Computed values

## BCl3 adsorbed on the clean IrO2(110) surface, coverage 0.83 per nm², intact
vdW-DF2 results
remark: the thin slab distorts; at best metastable, as a reacted form is lower in r2SCAN+rVV10
shortest Cl-Ir bond length between adsorbate and surface: 2.43 Å

## interstitial H near the HfO2/GaN(0001) interface, 1.0 Å into the amorphous HfO2 from interface 1, the Ga face, (0001), of GaN against HfO2, bonded to 1 O at charge +1, bonded to 2 Hf at charge -1, Fermi level at the VBM of GaN, against H2 molecules
HISS results
remark: one site in one model; not converged with the cell's size; not checked against measurements
E^f (q = -1): 3.26 eV

## pristine (111) facet of Ir, ordered monolayer of the carboxylic acid C12H24O2 (R-COOH → RCOO* + ½ H2, R = undecyl)
rev-vdW-DF2 results
remark: this kind of calculation missed its lab check
energetically most favorable coverage on a per-molecule basis (out of 3.93, 4.49 and 5.24): 4.49 molecules/nm²

## SiH2I2 adsorbed on Ni-terminated δ-Ni2Si(100) (axes b < a < c) precovered with 22.9 Ni per nm², 1.05 nm² cell
rev-vdW-DF2 results
remark: it may split as it lands
net charge of the adsorbed species by Bader analysis: 0.17 e
adsorption-induced work function shift Δφ: -0.93 eV
highest adsorbate normal-mode frequency (harmonic approximation): 2147 cm⁻¹

## wurtzite AlN (P63mc), Os_{Al} defect, net spin 3 μB at charge -2 and 2 μB at charge -3
r²SCAN results
remark: this method missed its lab check
triple acceptor level (2-/3-) above Ev: 4.59 eV
triple acceptor level (2-/3-) below Ec: 0.31 eV

## ferroelectric orthorhombic HfO2, (Sr_{Hf} + N_{O}) complex, charge 0, spin 1/2, on the O site with 3 Hf at a mean 2.10 Å, about C1 symmetry, nucleus: Sr with 7 O at 2.34 to 2.92 Å and 1 N at 2.71 Å, part of the defect, 2.71 Å from the atom with the most spin
r²SCAN on HSE06 geometries results
remark: the electron may be partly the host's own; the isotropic part lacks core polarization
isotropic HFC of ⁸⁷Sr: 0.65 MHz
dipolar hyperfine coupling constant T of ⁸⁷Sr (A∥ = a_iso + 2T): -0.36 MHz

## the reaction Ti(N(CH3)2)3(Cp)* → Ti(cyclo[CCHCHCHCH])(N(CH3)2)3* + H* on Si-terminated C54-TiSi2(111) precovered with 7.7 CH3 per nm², 1.82 nm² cell
harmonic transition-state theory on rev-vdW-DF2 results
remark: this method missed its lab check on clean surfaces' barriers; the barrier may be too high, as the path starts above the reactants' lowest state; the surface itself rearranges; the layer rearranges into a higher form than its reference, and a lower one may exist; may be too fast, as any rise to the separated fragments isn't counted
log₁₀ of the reaction probability per gas-surface collision at 300 °C, without blocking by the layer: -27.6

## gaseous La(allyl)3, name: tris(allyl)lanthanum
ωB97X-D3(BJ) results
ZPE: 5.635 eV

## tetragonal perovskite BaTiO3, Li_{Ti} defect, with the pure elements as reservoirs
HSE results
remark: the perfect host is probably unstable at 0 K; a hybrid suits this metal reservoir poorly; not checked against measurements
E_form (EF at midgap): 6.20 eV
lowest-formation-energy charge state at midgap: -3 e
ΔEf(q = -3) with the Fermi energy at the VBM: 11.22 eV

## HfZrO4 (Pc), C on O's site next to Ga on Hf's site, polar orthorhombic phase, Hf and Zr in alternate (001) planes, charge +3, at a 3-fold site of O, C1 symmetry, local vibrational mode: the 2nd highest of 4
PBEsol at r²SCAN's lattice results
remark: its lab check passed, but had no case like this; the structure may be metastable in r2SCAN
harm. freq.: 943 cm⁻¹

## gaseous GeFBr2, name: dibromofluorogermyl radical
G0W0@ωB97X-D3(BJ)//ωB97X-D3(BJ) results
remark: not checked against measurements
ionization energy of occupied level 13, counted from the highest, degenerate levels grouped: 24.6 eV
ionization energy of occupied level 14, counted from the highest, degenerate levels grouped: 25.1 eV
ionization energy of occupied level 15, counted from the highest, degenerate levels grouped: 36.3 eV

## alpha-Al2O3 (R-3c), C on Al's site next to F on O's site, charge +1, spin 1/2, about C1 symmetry, nucleus: F with 3 Al at 1.85 to 2.11 Å, part of the defect, 2.97 Å from the atom with the most spin
HSE results
remark: in a test radical the isotropic part was over 25% off the all-electron value
¹⁹F isotropic hfc constant: 11.4 MHz
¹⁹F dipolar hyperfine coupling T (A∥ = A_iso + 2T): 2.14 MHz

## balanced reaction 5 Ti(C6H6)2 + 9 SiH2I2 → Ti5Si3 + 10 C6H6 + 6 SiHI3 + 6 H2 (solid Ti5Si3, all other species gaseous)
RPBE//rev-vdW-DF2 results
remark: this method missed its lab check, putting depositions too far uphill
electronic reaction energy ΔEr: -8.08 eV
Gibbs free energy change at 200 °C for gaseous reactants and products each at 1 bar: -12.49 eV
Gibbs free energy change at 300 °C for gaseous reactants and products each at 1 bar: -13.39 eV
Gibbs free energy change at 400 °C for gaseous reactants and products each at 1 bar: -14.30 eV

## amorphous Ga-Zn-O with Ga:Zn = 1:1, O atom (neighbours Ga at 1.82 Å (which has 3 O), Ga at 1.89 Å (4 O), Zn at 1.93 Å (3 O); 2.92 Å from the defect) at an O vacancy (charge +2; the missing O was bonded to 2 Ga and 2 Zn; nearest metals Ga at 2.5 Å, Zn at 2.6 Å, Zn at 3.0 Å, Ga at 3.1 Å and Zn at 3.1 Å), 1 eV broadening, energy scale calibrated to ZnO's measured peak
r²SCAN with half a core hole results
remark: not checked against measurements; a learned potential made the glass
O K-edge absorption intensity at the top of peak 1 of 2 (as a cross section): 1.19 Mb
maximum cross-section σ_max of O K-edge absorption peak 2 of 2: 0.97 Mb

## gaseous Se(tBu)Cl, name: (tert-butyl)chloroselenium
G0W0@ωB97X-D3(BJ)//ωB97X-D3(BJ) results
ionization energy of occupied level 1, counted from the highest, degenerate levels grouped: 8.6 eV
ionization energy of occupied level 2, counted from the highest, degenerate levels grouped: 10.5 eV
ionization energy of occupied level 3, counted from the highest, degenerate levels grouped: 12.1 eV
ionization energy of occupied level 4, counted from the highest, degenerate levels grouped: 12.2 eV
ionization energy of occupied level 5, counted from the highest, degenerate levels grouped: 12.5 eV
ionization energy of occupied level 6, counted from the highest, degenerate levels grouped: 13.1 eV

## aqueous 1:1 reaction of [Ti(H2O)6]³⁺ with the HPO4²⁻ anion yielding [Ti(H2PO4)(OH)(H2O)4]⁺ plus H2O, ligand, in any protonation state: phosphate
ωB97M-V/SMD//B3LYP-D4 with no outer waters results
remark: this method missed its lab check; the method's mean absolute error on like measurements is 9.3 log units
decadic logarithm of the complexation constant at 25 °C: 25.4
ΔrG° at 25 °C: -144.8 kJ/mol

## Sn(CH3)(OH)3 + H2O → Sn(OH)4 + CH4 protolysis transition state in the gas phase, singlet path
ωB97X-D3(BJ) results
forming H–C bond length: 1.37 Å
Mayer bond index for the forming H-C bond: 0.49

## Si-N bond breaking in silicon oxynitride (modeled by the cluster Si(OSiH3)3-NHSiH3) by H2O with assistance from NH3 in aqueous solution, 3 further explicit waters, etchant at 1 mol/L, associative path
PBE0-D3(BJ)/SMD//B3LYP-D4 results
remark: this method missed its lab check; ωB97M-V's Si-N barriers are far below those from measured etch rates
Gibbs free energy barrier at 25 °C (largest rise from the reactants or any preceding minimum): 56.3 kJ/mol
decadic logarithm of the Eyring–Polanyi rate per bond in s⁻¹ at 25 °C with etchant at 1 mol dm⁻³: 2.9

## AlH3(N(CH3)3) adsorbed on Pt(111)
optB88-vdW//rev-vdW-DF2 results
remark: the same calculation in rev-vdW-DF2 missed its lab check on binding energies
adsorption free energy in the harmonic approximation at 200 °C and 10 Pa: 0.51 eV
adsorption free energy in the harmonic approximation at 300 °C and 10 Pa: 0.74 eV
adsorption free energy in the harmonic approximation at 400 °C and 10 Pa: 0.97 eV

## H/Ru(0001) (1 ML, fcc hollow), C atom (in C16H40N4Ta, which has no bond to the surface; bonded to 3 H and C; one of 9 alike) of reacted Ta(NtBu)(NEt2)3 (turned into C16H40N4Ta (with H from the slab, with no bond to the surface)), coverage 0.63 per nm²
RPBE ΔSCF on r²SCAN+rVV10 geometries results
remark: its lab check passed, but had no case like this; other products may be lower; the hole is probably overscreened in this small cell
C 1s binding energy (referenced to the Fermi level, calibrated to one measured line): 285.54 eV

## La substituting for Zr paired with an O vacancy at the 180° domain wall on (100) in polar orthorhombic (Pca2₁) ZrO2, with the tetragonal pattern reversed and the polar layers in register, charge +1, defect at (0, 0, 0) and (-0.25, -0.25, 0.25) of the non-polar parent's cell, 3-fold O site, one defect per 51 Å² of wall, wall moving with oxygen crossing the cation plane
r²SCAN+rVV10 results
remark: not checked against measurements
domain-wall propagation barrier in the absence of the defect, at equal wall area: 0.077 eV

## reaction Ni(acac)* + H* → Ni* + Hacac* on Ni/Si-terminated NiSi(010) (axes b < a < c), Hacac: acetylacetone (enol), acac: acetylacetonate
rev-vdW-DF2 results
remark: this method puts whole depositions too far uphill
ΔrE for separately adsorbed species: -0.38 eV

## amorphous Ga-Zn-O with Ga:Zn = 1:5, Zn atom (bonded to 4 O; to 5 O without the defect; 3.95 Å from the defect) at an O vacancy holding two H (charge +2; as one H on metal and a hydroxyl; the missing O was bonded to 2 Ga and 1 Zn; nearest metals Ga at 1.7 Å, Zn at 2.0 Å, Ga at 2.9 Å, Zn at 3.0 Å and Ga at 3.3 Å)
HSE06 on r²SCAN geometries results
remark: such values missed their lab check; a learned potential made the glass
⁶⁷Zn quadrupolar coupling constant C_Q: -24.1 MHz

## a shorted capacitor of polar (Pca21) Hf0.5Zr0.5O2 (001) between Mo(110) electrodes, 8 cation planes thick, ordered alloy, bcc Mo strained to fit the film, abrupt single-domain model, polarization counted from cubic fluorite, polarized from bottom to top, with one added O atom between cation planes 4 and 5 from the bottom, one per 79 Å², neutral cell
PBEsol on r²SCAN+rVV10 geometries results
remark: not checked against measurements
ΔEf(added O), O2 reference at 0 K, uncorrected: 1.27 eV